Computed values

Task: estimate the DFT-PBEsol result for the Mn-Fe-Co compound MnFe6Co (space group I4/mmm) (remark: doubtful: it includes the strain energy of another functional's geometry).
Answer: energy per atom referenced to the P4/mmm-ordered phase with 0% unlike pairs 11.84 meV per atom